Calculated properties

- amorphous InGaZnO4 of low density (5.24 g/cm³), O atom (neighbours Ga at 1.84 Å (which has 4 O), In at 2.11 Å (5 O), In at 2.12 Å (4 O); 2.98 Å from the defect) at an O vacancy (charge +2; the missing O was bonded to 2 In and 2 Zn; nearest metals Zn at 2.3 Å, In at 2.5 Å, Zn at 3.1 Å, Ga at 3.3 Å and In at 3.3 Å), 1 eV broadening, energy scale calibrated to ZnO's measured peak: r2SCAN with half a core hole (remark: such values missed their lab check; a learned potential made the glass) leading-edge position of the O K-edge XAS at σ_abs = 0.25 Mb 531.72 eV, O K-edge absorption centroid position in the 528–548 eV window 538.38 eV, O K-edge NEXAFS peak position (1st of 3) 533.3 eV, O K-edge XAS peak position (peak 2 of 3) 536.0 eV, photon energy at the 3rd of 3 O K-edge absorption maxima 544.0 eV